Calculated properties

With ωB97X-D3(BJ), we obtain for gaseous SnF4(OMe2)⁻ (doublet, in loosely held pieces, anion of: (dimethyl ether)tetrafluorotin) a zero point energy (ZPE) of 2.385 eV.
With ωB97X-D3(BJ), we obtain for gaseous MoCl(PMe3) (name: chloro(trimethylphosphine)molybdenum) a zero point energy (ZPE) of 3.161 eV.
With ωB97X-D3(BJ), we obtain for gaseous Hf(SiH3)Cl3 (name: trichloro(silyl)hafnium) a zero point energy (ZPE) of 0.756 eV, a harmonic wavenumber of the lowest-frequency vibration of 69 cm⁻¹ and a highest harmonic vibrational frequency of 2224 cm⁻¹.
With ωB97X-D3(BJ), we obtain for gaseous AlCpH (name: (cyclopentadienyl)hydridoaluminium) a zero point energy (ZPE) of 2.445 eV.
Calculations on gaseous SiH2Cl2 (name: dichlorosilane (DCS)) with ωB97X-D3(BJ) yield a zero point energy (ZPE) of 0.567 eV, a harmonic wavenumber of the lowest-frequency vibration of 189 cm⁻¹ and a highest harmonic vibrational frequency of 2316 cm⁻¹.
Calculations on gaseous POBr⁺ (doublet, cation of: bromooxophosphorus) with ωB97X-D3(BJ) yield a zero point energy (ZPE) of 0.123 eV.
Calculations on gaseous MnI(CO)3⁺ (sextet, cation of: tricarbonyliodomanganese) with ωB97X-D3(BJ) yield a zero point energy (ZPE) of 0.593 eV, a harmonic wavenumber of the lowest-frequency vibration of 28 cm⁻¹ and a highest harmonic vibrational frequency of 2340 cm⁻¹.
With ωB97X-D3(BJ), we obtain for gaseous Se(iPr)Cl⁺ (doublet, cation of: chloro(isopropyl)selenium) a zero point energy (ZPE) of 2.612 eV.